Simulation summary

[r²SCAN] CoPdTi₂ [P4/mmm, tetragonal]: mean Bader charge (Ti) = 1.35 e, mean Bader charge (Co) = -1.28 e, mean Bader charge (Pd) = -1.41 e
[r2SCAN+rVV10] CuScSeSrTe₂ [Cmcm, orthorhombic]: mean Bader charge (Sr) = 1.49 e, mean Bader charge (Cu) = 0.25 e, mean Bader charge (Sc) = 1.73 e, mean Bader charge (Te) = -1.13 e, mean Bader charge (Se) = -1.19 e
[r²SCAN] β-B₄O₇Sn: mean Bader charge (Sn) = 1.55 e, mean Bader charge (B) = 2.44 e, mean Bader charge (O) = -1.62 e
[r²SCAN] FeIr [C2/m, monoclinic]: mean Bader charge (Fe) = 0.66 e, mean Bader charge (Ir) = -0.66 e
[r²SCAN] BaMgPd2In4 [Amm2]: mean Bader charge (Ba) = 1.14 e, mean Bader charge (Mg) = 1.44 e, mean Bader charge (Pd) = -1.16 e, mean Bader charge (In) = -0.07 e
[r2SCAN+U] Mn₃O₁₄P₄ [P1, triclinic]: mean Bader charge (Mn) = 1.83 e, mean Bader charge (P) = 3.89 e, mean Bader charge (O) = -1.50 e
[r²SCAN] BaGa₄Pd₄ [I4/m, tetragonal]: mean Bader charge (Ba) = 1.31 e, mean Bader charge (Pd) = -0.66 e, mean Bader charge (Ga) = 0.33 e
[r²SCAN] Mo₂NbV [Fm3̄m, cubic]: mean Bader charge (Nb) = 0.51 e, mean Bader charge (V) = 0.69 e, mean Bader charge (Mo) = -0.60 e